Task: estimate the GW (G0W0@PBE) result for Sn2GeSiO8 (Cmm2).
Answer: theoretical VBM–CBM gap 2.7 eV

Task: estimate the PBE+U result for ScCrO3 (R3c) (opposite spins on successive (0001) layers).
Answer: theoretical VBM–CBM gap 2.9 eV